Calculated properties

According to detailed balance with unit sticking on r2SCAN+rVV10//rev-vdW-DF2, AlH3(N(CH3)3) adsorbed on Al/Cu-terminated θ-CuAl2(101) (remark: the same calculation in rev-vdW-DF2 missed its lab check on binding energies; a bond is so stretched that an adsorbate may be little more than its pieces) has a log10 of the desorption rate constant in s⁻¹ (200 °C) of 3.0, a log10 of the desorption rate constant in s⁻¹ (300 °C) of 5.5 and a log10 of the desorption rate constant in s⁻¹ (400 °C) of 7.2. At the binary-encounter-Bethe (BEB) theory on G0W0 levels//ωB97X-D3(BJ) level, gaseous MoF2 (name: molybdenum difluoride) (remark: not checked against measurements) shows an electron-impact ionization rate coefficient (Maxwellian electrons, kT = 2 eV) of 2.6e-16 m³/s, an electron-impact ionization rate coefficient (Maxwellian electrons, kT = 3 eV) of 1.8e-15 m³/s, an electron-impact ionization rate coefficient (Maxwellian electrons, kT = 5 eV) of 1.1e-14 m³/s and an electron-impact ionization rate coefficient (Maxwellian electrons, kT = 10 eV) of 5.2e-14 m³/s. At the r2SCAN molecular dynamics level, one impact of a neutral 25 eV Ar atom on silanol-bearing (4.9 single SiOH per nm²) α-cristobalite SiO2(101) given 2.5 HF per nm² (incidence normal to the surface, impact site 0.1 Å from the uppermost Si atom, passing 0.65 Å from F sitting 0.4 Å above the top and 0.10 Å from Si sitting 1.1 Å below the top, target at 0 K, depths relative to the host's topmost atom, positive down) (remark: the total energy wasn't well conserved; one trajectory, not a mean) shows a gain in potential energy (at 562.6 fs) of 5.14 eV. According to DD-PBE0 on HSE06 geometries, the Si_Hf-Sr_Hf associate in baddeleyite-type HfO2 (charge -1, spin 1/2, about C1 symmetry, nucleus: O with 1 Si at 1.73 Å, 1 Hf at 2.26 Å and 1 Sr at 2.61 Å, 2.08 Å from the atom with the most spin) (remark: this charge is never the stable one) has an isotropic ¹⁷O hyperfine coupling a of -77.0 MHz, an axial ¹⁷O hyperfine coupling b (A∥ = a + 2b) of -75.3 MHz, a quadrupole coupling eQVzz/h of ¹⁷O of 7.52 MHz and a net spin on the atom (in its Voronoi cell) of 0.456 electrons.